Simulation summary

Q: What does ωB97M-V//r²SCAN+rVV10 give for the etch step *Al + *OH + HCl(g) → *Al-Cl + H2O(g) (HCl turning OH into H2O) on OH-terminated a-Al$_2$O$_3$, 7.2 OH/nm² (1.11 nm^2 surface supercell) (remark: not checked against measurements; a higher saddle may lie on the way; one patch of a glass that a learned potential made; the saddle covers only a later part of the step; the surface is metastable, as it has a lower form)?
A: The activation barrier from the start of the path is 0.18 eV, the transition-state energy relative to the separated reactants is -0.46 eV and the overall activation barrier including product desorption (maximum energy increase from any state to a subsequent one) is 0.36 eV.

Q: What does r²SCAN-D4//ωB97X-D3(BJ) give for the gas-phase formation of SiCl$_3$N(CH$_3$)$_2$ and SiH$_4$ from SiHCl$_3$ and SiH$_3$N(CH$_3$)$_2$ via ligand exchange (remark: not checked against measurements; part of the path wasn't followed, so the barrier may be higher)?
A: The singlet TS enthalpy relative to isolated reactants (T = 298 K) is 72.0 kJ/mol.

Task: estimate the PBEsol ΔSCF on HSE06 geometries result for a Si atom (bonded to 4 Si at 2.36 to 2.47 Å; 1.9 Å from the defect's centre; 5.9 Å into the Si from the interface) at a Si vacancy (charge -1; spin moment 1 μB; 5.1 Å into the Si from the interface) in a stack of Si4O5N2 on Si(001) (remark: atoms' shifts narrowly missed their lab check; one small model of the interface; atoms move off their sites; the defect has rebonded away from its first site; the frozen core made Si's shifts 12% too large in test molecules).
Answer: initial-state contribution to the Si 2p core-level shift relative to the mean line position inside the defect-free Si -0.12 eV and total minus initial-state Si 2p binding energy shift, both relative to the interior average of the defect-free Si -0.15 eV

Task: estimate the r²SCAN on r²SCAN+rVV10 geometries result for a Cl atom (in Cl3Ti; bonded to Ti) of reacted TiCl4 (split into Cl3Ti (on Hf and O) and Cl (on Hf)) on bare monoclinic HfO2(001) (coverage 0.95 per nm²) (remark: the surface is metastable, as it has a lower form; other products may be lower).
Answer: ground-state partial charge on Cl from Bader analysis -0.51 e, final-state partial charge on Cl from Bader analysis, including the charge of the core hole 0.13 e and Bader electrons gained by the adsorbate upon core-hole creation (overestimates the charge transfer) 0.31

Q: What does PBEsol give for the Ruddlesden–Popper (RP) compound Ca$_3$Zr$_2$O$_7$ ((001) film at 0% biaxial strain, space group Cmc21) (remark: not checked against measurements)?
A: The E(strained) − E(stress-free) is 30.0 meV per formula unit and the average in-plane stress (tensile positive) is -0.1 GPa.

Task: estimate the RPBE//rev-vdW-DF2 result for the surface reaction TiCl$_4$(ads) + SiCl$_3$(ads) → TiCl$_3$(ads) + SiCl$_4$(ads) on Si-terminated C54 TiSi$_2$(111) (remark: further bonds break past the saddle).
Answer: transition-state energy relative to the separately adsorbed reactants 0.84 eV

Q: What does one-shot HSE06 on r²SCAN+rVV10 orbitals and geometries give for an isolated TiO$_2$(100) slab of 6 cation planes built from the α-PbO$_2$-like Pbcn phase (bare slab, Miller indices for a 4.5 × 5.5 × 4.9 Å cell) (remark: not checked against measurements; the k-mesh can miss a band edge)?
A: The VBM depth below the mean vacuum level of the two faces is 8.83 eV.

Q: What does PBE0-D3(BJ)//ωB97X-D3(BJ) give for the dipolar dissociation (DD) channel e⁻ + SeOF$_2$ → F⁻ + [SeOF]⁺ + e⁻ (gas phase) (remark: not checked against measurements)?
A: The thermodynamic energy threshold E$_{thr}$ at 0 K is 10.37 eV.

Q: What does PBEsol ΔSCF on r²SCAN+rVV10 geometries give for a surface O atom (bonded to Si, and to Ga of the adsorbate; 0.9 Å below the adsorbate-free surface's top heavy atom) beside reacted GaMe3 (split into C2H6Ga (on O) and CH3 (on Si)) on dehydrated amorphous SiO$_2$ with strained, exposed Si sites and 1.4 free OH/nm² (surface coverage 0.69 nm⁻²) (remark: its lab check passed, but had no case like this; one small patch, and a learned potential made the glass; the surface is metastable, as it has a lower form; other products may be lower)?
A: The binding energy E$_b$ of the oxygen 1s level with respect to the vacuum level of the surface without adsorbates (calibrated to one measured line) is 536.70 eV and the oxygen 1s core-electron binding energy shift (ΔCEBE) from the same level in the substrate is -1.47 eV.

Q: What does rev-vdW-DF2 give for the Cu_Ru defect 3.0 Å below the Ru(10$\bar{1}$0) surface?
A: The height h of Cu above the top atoms of the bare surface is -3.04 Å, the off-site displacement of Cu is 0.04 Å, the shortest Cu–Ru distance is 2.65 Å, the AIM atomic charge q_Cu is 0.09 e and the maximum relaxation distance of any host atom is 0.03 Å.

Task: estimate the PBEsol with a finer k-mesh on r²SCAN+rVV10 geometries result for a short-circuited Mo(110)/Hf$_{0.5}$Zr$_{0.5}$O$_2$(001)/Mo(110) capacitor with a polar Pca2_1 film (8 cation planes thick, ordered alloy, bcc Mo strained to fit the film, abrupt single-domain model, polarization counted from cubic fluorite, with Y in place of all the outermost cations and 1/2 O removed for each outermost cation at its top interface, at the top electrode) (remark: the same calculation in r2SCAN+rVV10 missed its lab check; includes any change in the interface's bonding).
Answer: ferroelectric modulation of the electron barrier height (polarisation away from minus towards the electrode) 1.97 eV

Task: estimate the ωB97M-V with measured sublimation enthalpies result for the reaction Co(Me-amd)2(g) → Co(s) + 2 CH3CN(g) + C2H4(g) + 2 HCN(g) + 3 H2(g) (Me-amd: N,N'-dimethylacetamidinate) (remark: this method missed its lab check).
Answer: ΔH(298 K) of reaction 3.63 eV

Q: What does HSE06 (relaxed in HSE06) give for interstitial Cl in amorphous In-Ga-Zn oxide (In:Ga:Zn = 2:3:1) (at a site where it rests at charge -1 as a chloride ion, with Cl bonded to In at 2.56 Å, In at 2.74 Å, Fermi level at the conduction band minimum, against ½Cl2) (remark: a learned potential made the glass; not checked against measurements; one site in one model; includes a lasting rearrangement of the glass)?
A: The charged-state formation energy (q = -1) is -0.56 eV.

Task: estimate the PBEsol result for polar o-Hf$_{0.5}$Zr$_{0.5}$O$_2$ with 6.25% of the cations replaced by Sc and 1.56% of the O sites left vacant as compensation (polar-phase (001) in-plane lattice, ε$_∥$ = 0%, this phase in its lowest-energy epitaxial orientation, single quasirandom Hf$_{15}$Zr$_{15}$Sc$_2$O$_{63}$ supercell) (remark: not checked against measurements).
Answer: energy relative to the polar orthorhombic Pca2_1 film 0.0 meV per formula unit

Q: What does B3LYP-D4/C-PCM give for the fourth intermediate in the aqueous cleavage of the Si-N bond of Si(NH2)F2-NH2 (a cluster model of silicon nitride) by water (helped by H3PO4) (3 further explicit waters, etchant at 1 mol/L, associative path; at this point: adduct)?
A: The distance between the central Si and the leaving N is 1.922 Å.

Task: estimate the RPBE//rev-vdW-DF2 result for the (100) face of dinickel silicide (Ni$_2$Si) in Pnma (outer planes as cut: Ni/Ni/Si/Si at depths of 0.0/0.6/0.9/1.2 Å, axes: 5.0 × 3.7 × 7.0 Å) (remark: not checked against measurements).
Answer: workfunction 4.64 eV
Experiment gives Ni2Si (Pnma) a work function of 4.94 eV.

Task: estimate the RPBE//rev-vdW-DF2 result for loss of one H atom from adsorbed CH$_3$CCH$_2$ to the surface, forming CH$_3$CCH* and H*, on Al-terminated Al$_3$Ti(110).
Answer: energy barrier for the surface reaction from the adsorbed initial state 0.67 eV

Q: What does HSE06 give for an N vacancy close to the Si$_3$N$_4$/Al$_{0.25}$Ga$_{0.75}$N interface for the two polar orientations of Al$_{0.25}$Ga$_{0.75}$N (0.8-Å depth in Al$_{0.25}$Ga$_{0.75}$N relative to interface 2, (000$\bar{1}$) (N-polar) Al$_{0.25}$Ga$_{0.75}$N face adjoining Si$_3$N$_4$, bonded to 3 Ga plus 1 Si atoms) (remark: one site in one model)?
A: The net spin moment, q = -1 is 0.00 μ_B and the closest Si···Ga approach across the vacancy at charge state -1 is 2.47 Å.

Task: estimate the B3LYP-D4/C-PCM with no outer waters result for [GeCl$_2$(OH)$_3$]- in aqueous media (trigonal-bipyramidal geometry, singlet state).
Answer: O–H bond length for the most positively charged H 0.972 Å, vibrational zero-point energy 113.6 kJ/mol and co-ordination number of the germanium centre 5

Q: What does scalar-relativistic CCSD(T) give for the osmium–gold neutral-atom pair in isolation (zero of energy at infinitely separated atoms, lowest electronic state obtained) (remark: not checked against measurements; lacks spin-orbit coupling, which matters here)?
A: The interaction energy at a separation of 1.2 Å is 127.1 eV, the interaction energy at a separation of 1.3 Å is 80.66 eV, the interaction energy at a separation of 1.4 Å is 51.46 eV, the interaction energy at a separation of 1.5 Å is 32.78 eV, the interaction energy at a separation of 1.6 Å is 20.67 eV and the interaction energy at a separation of 1.8 Å is 7.337 eV.

Q: What does r²SCAN give for an O atom (bonded to 4 In and 1 Zn at 1.99 to 2.63 Å) in amorphous In-Ga-Zn oxide (In:Ga:Zn = 2:1:2) (defect-free, quenched sample 2) (remark: such values missed their lab check; a learned potential made the glass; the sign means little, as η is near 1)?
A: The nuclear quadrupole coupling constant C_Q of ¹⁷O is 1.34 MHz and the asymmetry η$_Q$ of the quadrupole coupling tensor is 0.99.

Q: What does ωB97M-V/C-PCM//B3LYP-D4 give for aqueous-phase Si–O bond scission in the SiO$_2$ model cluster SiF$_3$-OSiH$_3$ by H2O with the assistance of ethylenediamine (EDA) (3 added explicit waters, c(etchant) = 1 mol/L, along the associative path) (remark: this method missed its lab check)?
A: The G(reactant complex) − G(separated reactants) at 25 °C is 32.3 kJ/mol, the free-energy difference at 25 °C (first intermediate, an adduct, minus separated reactants) is -51.7 kJ/mol, the Gibbs free energy of TS2 (Si–O bond formation with H transfer) relative to the separated reactants at 25 °C is -8.1 kJ/mol, the relative free energy at 25 °C of the adduct formed as the second intermediate, with the sum of the isolated reactants set to zero is -35.6 kJ/mol, the ΔG(isolated reactants → TS3) at 25 °C with Si-O bond breaking and H transfer in TS3 is -7.8 kJ/mol and the Gibbs free energy change from the separated reactants to the product complex at 25 °C is -38.2 kJ/mol.

Task: estimate the ωB97M-V//ωB97X-D3(BJ) result for the gas-phase dissociative ionization e⁻ + NiCl2(SMe2) → NiCl2 + Me2S⁺ + 2 e⁻ (remark: not checked against measurements).
Answer: thermodynamic energy threshold E$_{thr}$ at 0 K 9.66 eV

Task: estimate the HSE06 ΔSCF on r²SCAN geometries result for Ge on C's site next to O on C's site in C in Fd-3m (charge 0, atom: O with 2 C at 1.41 Å and 1 Ge at 1.76 Å, part of the defect) (remark: such values missed their lab check).
Answer: O 1s core-level binding energy shift relative to interstitial O in charge state 0 1.35 eV

Q: What does LAK + Boltzmann transport give for Si-terminated fluorite NiSi2(100) with a flat, clean surface (primitive surface cell) (remark: the same calculation in r2SCAN missed its lab check on pure metals)?
A: The diffusivity of surface scattering, 1 - p (0 if perfectly specular) is 0.085, the resistivity increase due to surface scattering times film thickness, per surface, for thick films is 1.80 μΩ cm nm, the unrelaxed 1 − p, with p the Fuchs specularity parameter (0 for specular reflection) is 0.101 and the thickness-normalised excess resistivity Δρ·d for one surface of a thick film, 100% diffuse scattering is 21.13 μΩ cm nm.

Task: estimate the PBEsol result for randomly placed P atoms on Al sites in Al in Fm-3m (5.8 per 100 lattice sites).
Answer: d$_{min}$(P–P) 3.22 Å, minimum interatomic distance r$_{min}$ for P-Al pairs 2.48 Å and d$_{min}$(Al–Al) 2.73 Å

Task: estimate the r²SCAN+rVV10 result for the reaction Ru(tmm)(CO)3 → Ru(tmm)(CO)2* + CO* (Ru(tmm)(CO)3 = tricarbonyl(trimethylenemethane)ruthenium) at a full inhibitor layer of 1-hexyne (bound by BuCCH → C6H9* + ½ H2; 5.6 per nm²) on TiN (100), bare (simulation cell cross-section 1.78 nm²) (remark: a spectator ligand has slipped on or left its metal; an unconfirmed saddle; the inhibitors move aside, over an unknown barrier).
Answer: d$_{TS}$(Ru–C), reacting atoms 2.80 Å and d$_{TS}$(C–Ti), reacting atoms 3.33 Å

Task: estimate the transition-state theory on PBEsol result for Cu/Cu(111), single adatom at an A-type step with alternating Cu and Co edge atoms (remark: the same calculation in r2SCAN+rVV10 missed its lab check on barriers; the added element's arrangement is assumed).
Answer: per-path rate constant for interlayer hopping down the step at 25 °C 750 s⁻¹, per-path rate constant for interlayer hopping down the step at 100 °C 59000 s⁻¹, per-path rate constant for interlayer hopping down the step at 250 °C 8.7e+06 s⁻¹ and per-path rate constant for interlayer hopping down the step at 400 °C 1.4e+08 s⁻¹

Q: What does HSE06 ΔSCF on r²SCAN+rVV10 geometries give for a Br atom (bonded to Hf; accepting an H bond from O; one of 4 alike) of intact adsorbed HfBr4 on (0001)-oriented 4H-SiC with a single OH attached to every outermost silicon atom (surface coverage 1.02 nm⁻²) (remark: not checked against measurements; an idealized termination)?
A: The Br 3d5/2 BE shift (reference: Br attached to Hf in HfBr$_4$ vapor) is -3.47 eV.

Task: estimate the LAK on r²SCAN geometries result for an O atom (bonded to 1 In, 1 Ga and 1 Zn; 2.85 Å from the defect) at interstitial H (charge -1; as H on metal; nearest metals Zn at 1.8 Å, In at 2.0 Å, Zn at 2.1 Å, Ga at 3.1 Å and Ga at 3.4 Å) in amorphous InGaZnO$_4$ quenched at 3 K/ps (remark: such values missed their lab check; a learned potential made the glass; usually not the lowest form at this charge; includes a lasting rearrangement of the glass).
Answer: nuclear quadrupole coupling constant C_Q of ¹⁷O -3.80 MHz

Q: What does DD-PBE0 on HSE06 geometries give for a vacancy of Si next to interstitial F in diamond cubic Si in Fd-3m (charge 0, spin 1/2, about Cs symmetry, nucleus: Si with 4 Si at 2.35 to 2.36 Å, 5.82 Å from the atom with the most spin) (remark: the isotropic part lacks core polarization)?
A: The ²⁹Si a$_{iso}$ is -21.2 MHz and the anisotropic ²⁹Si hyperfine constant b (A∥ = a + 2b) is -2.03 MHz.

Q: What does r²SCAN give for B substituting for Si at the coincidence interface of Si-terminated CoSi2(111) with β-Si3N4(0001) (one solute atom per 0.49 nm², matched at 4:1 surface cells, rotated by 0°, Si3N4 strained by -1.2% and -1.2%) (remark: not checked against measurements; an idealized interface, with no sites tried inside the Si3N4; the fracture surfaces are metastable)?
A: The free surface segregation energy, bulk CoSi$_2$ substitutional site → CoSi$_2$ fracture surface (negative when surface-bound) is -0.60 eV.